GGA-PBEsol gives a neutral vacant Te site (Va(Te)) (site 1 of 2) in Mg4STe3 (#25) (32 atoms per supercell, pure elements as reference) an energy of formation of 3.3 eV.
MS1 predicts that the neutral He interstitial (He(i)) in Pd-Ag compound Pd7Ag (#225) (Pd-rich environment, 32 atoms per supercell) (remark: doubtful: it includes the strain energy of another functional's geometry) has an energy of formation of 3.6 eV.